Cs2PdI3Br [#38] / r²SCAN+rVV10 / distance to the next valence band: 0.08 eV
CsCa(N3)3·H2O [#2] / DFT-r2SCAN / distance to the next valence band: 0.03 eV
CsFe(CN)3 [#225] / DFT-r2SCAN / distance to the next valence band: 0.00 eV
InGaSe3 [Cc] / r²SCAN+rVV10 / distance to the next valence band: 0.13 eV
LaAuOSe [#67] / DFT-r2SCAN / distance to the next valence band: 0.72 eV
C14H19NO [Pc] / r²SCAN+rVV10 / distance to the next valence band: 0.00 eV
Cd3Se2S [Cc] / r²SCAN+rVV10 / distance to the next valence band: 0.00 eV
C13H16BF2NO3 [#1] / r²SCAN+rVV10 / distance to the next valence band: 0.09 eV
NaCuHfSe2S [#63] / DFT-r2SCAN / distance to the next valence band: 0.27 eV
Sr2H3I [#164] / DFT-r2SCAN / distance to the next valence band: 2.33 eV
Na2Mg2RuH8 [#55] / DFT-r2SCAN / distance to the next valence band: 0.00 eV
Ba3CaSn2O6 [#164] / DFT-r2SCAN / distance to the next valence band: 1.00 eV
SrSmCuSe2S [#63] / DFT-r2SCAN / distance to the next valence band: 0.00 eV
Na6MgO4 [P63mc] / DFT-r2SCAN / distance to the next valence band: 0.00 eV
Mg2(SeO3)F2 [#62] / DFT-r2SCAN / distance to the next valence band: 0.00 eV
Rb3TlTe2O8 [#164] / DFT-r2SCAN / distance to the next valence band: 0.81 eV
wurtzite beryllium telluride / DFT-r2SCAN / distance to the next valence band: 0.00 eV
Mg2Ta2O7 [#2] / DFT-r2SCAN / distance to the next valence band: 0.07 eV
ordered CdTe0.2S0.8 [#119] / r²SCAN+rVV10 / distance to the next valence band: 0.00 eV
RbPbIO6 [P6322] / DFT-r2SCAN / distance to the next valence band: 0.00 eV
Ba5V3O12F apatite / DFT-r2SCAN / distance to the next valence band: 0.00 eV
KAsH [#12] / DFT-r2SCAN / distance to the next valence band: 2.39 eV
BiAl2Se4 [#126] / r²SCAN+rVV10 / distance to the next valence band: 0.00 eV
Ga2Al2Sb2O9 [#55] / DFT-r2SCAN / distance to the next valence band: 0.00 eV